Computed values

Within DFT-r2SCAN, CdZn2Se3 (space group Imm2) is found to have a min. optical phonon freq. at Γ (imag. as negative) of 51.23 1/cm, a lattice thermal conductivity at 300 K, averaged over x, y and z of 7.756 W/(m·K) and an average κ_L at 300 K (isotopically pure) of 7.976 W/(m·K). Within r²SCAN+SOC, Bi3SnHf2 (space group P-4m2) is found to have an atomic volume of 26 A^3/atom. Ag2LiSbS4 (space group I-4) (uniaxial [110] strain of +0.5%) was studied in PET-OMat-S (machine-learned potential), where its min. optical phonon freq. at Γ (imag. as negative) equals 31.04 1/cm. Within DFT-r2SCAN, Ni2CaAs2 (space group P-3m1) is found to have an E_form of -0.7 eV atom⁻¹. TiNb2TaN4 (space group P3m1) was studied in DFT-HSE06, where its D(E) averaged from about 0.2 eV below to about 0.2 eV above E_F equals 0.229 states/eV per atom. Within DFT-r2SCAN, K4SeSO6 (space group P3m1) (biaxial ε_∥ = -2%, (0001) plane) is found to have a min. optical phonon freq. at Γ (imag. as negative) of -60.21 1/cm, an average high-frequency dielectric constant of 2.480, a static refractive index n(0) averaged over directions of 1.575 and an optical birefringence (extraordinary minus ordinary) of -0.041. Within SevenNet-0 (machine-learned potential), Ga2Al3ZnCa3 (space group P-62m) is found to have an atomic volume of 21 A^3/atom. GaAgAuPd (space group I-4m2) was studied in PET-OMat-S (machine-learned potential), where its atomic volume equals 17 A^3/atom.